PW6B95-D3(BJ)//ωB97X-D3(BJ) predicts that the gas-phase protolysis Mo(CH2CHCH2)Cp(CO)2 + N2H4 → Mo(NH2NH)Cp(CO)2 + CH3CHCH2 (remark: the same calculation in ωB97M-V missed its lab check on transition metals' reaction enthalpies) has a 298 K reaction enthalpy of 11.0 kJ mol⁻¹.
transition-state theory on r²SCAN+rVV10 predicts that the reaction hexyne → C6H9* + H* (by C-H scission; hexyne = 3-hexyne) on bare Ru(0001) surface (supercell area 1.01 nm², p_gas = 10 Pa) (remark: this method missed its lab check on sticking probabilities) has an activation energy for reaction out of the adsorbed state from the Arrhenius equation at 250 °C of 0.25 eV, a base-10 logarithm of the Arrhenius A factor for reaction from the adsorbed precursor state in s⁻¹ at 250 °C of 13.2, a log10(k/s⁻¹) from the adsorbed state at 250 °C of 10.7, a log10 of the backward rate constant (s⁻¹) at 250 °C of 6.9 and a log10 of the reaction probability per impingement at T = 250 °C of 0.0.
r²SCAN+rVV10 gives the reaction Zn(CH3)2(g) → ZnCH3* + CH3* (dissociative adsorption; ZnCH3 goes to the As atom and CH3 to the Ga atom) at a threefold atom at the trench's edge and the dimer atom that it bears (bare Ga and bare As) on clean GaAs(001)-β2(2×4) (2.55 nm² cell) (remark: not checked against measurements) an E_ads of the unreacted molecule (negative = bound) of -0.49 eV and an E_rxn (product vs. separated reactants) of -1.35 eV.
ωB97X-D3(BJ) gives the gas-phase ligand-exchange TS for MoOCl3 + SiH(CH3)3 → MoH(O)Cl2 + SiCl(CH3)3 (reaction path with 2S+1 = 2) a length of the forming Si–Cl bond of 2.50 angstrom and a MBO of the forming Si–Cl bond of 0.47.